Simulation summary

ThP₂ (space group Pnma)
functional: r2SCAN+rVV10
density: 7.46 g/cm³
energy above competing phases: 24 meV/atom
cohesive energy: 5.76 eV/atom
states at Fermi level: 0.12 per eV per atom

CuAu-ordered AISe
functional: r2SCAN+rVV10
energy of formation: -0.5 eV/atom
observed: AgInSe2 (I-42d): formation enthalpy -241.8 kJ/mol, or -0.6265 eV/atom

Ga₃Co₂Gd (space group P6/mmm)
functional: r2SCAN
density: 8.62 g/cm³
energy above competing phases: 65 meV/atom
cohesive energy: 4.04 eV/atom
states at Fermi level: 0.55 per eV per atom

Cr₂SrO₄ (space group Fd3̄m)
functional: r2SCAN+U
energy of formation: -2.5 eV/atom